Simulation summary

anti-bixbyite Mg3P2 (110) on zinc-blende ZnTe (110) / r2SCAN+rVV10 with HSE06 band edges / valence band offset (Mg3P2 relative to ZnTe) -0.85 eV / conduction band offset (Mg3P2 relative to ZnTe) -0.65 eV
Si (110) with a NbO overlayer / r2SCAN with HSE06 band edges (remark: this method failed its lab check) / n-SBH 0.80 eV / p-SBH 0.32 eV
film of AlB2-type YSi2 (10-10) on monoclinic Al2O3 (100) / r2SCAN+rVV10 (remark: this method failed a lab check: work of separation) / ideal work of separation 0.35 J/m2
film of orthorhombic PtSi (101) on C-type Lu2O3 (110) / r2SCAN+rVV10 / shortest nearest-neighbor distance across the interface 1.68 Å / interfacial dipole shift 2.03 eV